Simulation summary

Calculations on AlInO3 (R-3c) with PBE+D3 yield a calculated band gap Eg of 2.02 eV.